Simulation summary

Compound  Case  Method  Enthalpy of mixing from the two-dimensional end members TiSnS4 and TiSnSe4 of the same structure type [meV atom⁻¹]
TiSnSeS3  two-dimensional structure  PET-MAD-S 1.6 (machine-learned potential)  2.889